Simulation summary

- BiOCl/MgAl2Se4 vdW heterojunction: r2SCAN+rVV10 interfacial binding energy (Eb) 11.2 meV/Å^2, interfacial distance 3.49 Å, interfacial dipole -0.0398 eV
- Bi2Te3 on HfNBr: r2SCAN+rVV10 interfacial binding energy (Eb) 13.2 meV/Å^2, interfacial distance 3.58 Å, interfacial dipole 0.0938 eV
- MoSeTe/PtTeS vdW heterojunction: r2SCAN+rVV10 (remark: unreliable, as it has next to no gap) interfacial binding energy (Eb) 17.4 meV/Å^2, interfacial distance 3.51 Å, interfacial dipole -0.485 eV
- SrFI/HfNI vdW heterojunction: r2SCAN+rVV10 interfacial binding energy (Eb) 11.2 meV/Å^2, interfacial distance 3.83 Å, interfacial dipole -0.0116 eV
- CaI2 on HfS3: r2SCAN+rVV10 interfacial binding energy (Eb) 11.3 meV/Å^2, interfacial distance 3.59 Å, interfacial dipole -0.0266 eV
- CaFI on BiITe: r2SCAN+rVV10 interfacial binding energy (Eb) 9.94 meV/Å^2, interfacial distance 3.82 Å, interfacial dipole -0.0751 eV
- MoSe2 on HfNBr: r2SCAN+rVV10 interfacial binding energy (Eb) 15.3 meV/Å^2, interfacial distance 3.57 Å, interfacial dipole 0.0771 eV
- MgI2/MoSTe vdW heterojunction: r2SCAN+rVV10 interfacial binding energy (Eb) 12.4 meV/Å^2, interfacial distance 3.96 Å, interfacial dipole -0.0670 eV